DFT results

Within r2SCAN+rVV10//rev-vdW-DF2, the reaction Mo(PF3)6(g) + 2/3 Si3H8(g) → MoSi2(s) + 6 PF3(g) + 8/3 H2(g) (remark: this method missed its lab check, putting depositions too far uphill) is found to have a Gibbs reaction energy at 200 °C, all gases at 1 bar each of -2.97 eV, a Gibbs reaction energy at 300 °C, all gases at 1 bar each of -3.98 eV and a Gibbs reaction energy at 400 °C, all gases at 1 bar each of -4.97 eV.
the reaction RuH2(PF3)4(g) + 1/2 [Al(N(CH3)2)3]2(g) → RuAl(s) + 3/2 HN(CH3)2(g) + 4 PF3(g) + 3/2 CH3NCH2(g) + H2(g) was studied in r2SCAN+rVV10//rev-vdW-DF2 (remark: this method missed its lab check, putting depositions too far uphill), where its Gibbs reaction energy at 200 °C, all gases at 1 bar each equals 0.12 eV.
the balanced reaction Ni(PF3)4(g) + 1/2 [AlI3]2(g) + 3/2 H2(g) → NiAl(s) + 4 PF3(g) + 3 HI(g) was studied in r2SCAN+rVV10//rev-vdW-DF2 (remark: this method missed its lab check, putting depositions too far uphill), where its Gibbs reaction energy at 300 °C, all gases at 1 bar each equals 0.70 eV and its Gibbs reaction energy at 400 °C, all gases at 1 bar each equals 0.08 eV.
the reaction Ru(Me-amd)2(CO)2(g) + 4 (CH3)2NNH2(g) → Ru(s) + 4 CH3NCH2(g) + 8 HCN(g) + 2 CO(g) + 11 H2(g) (Me-amd: N,N'-dimethylacetamidinate) was studied in rev-vdW-DF2 (remark: this method missed its lab check, putting depositions too far uphill), where its Gibbs reaction energy at 200 °C, all gases at 1 bar each equals 0.03 eV.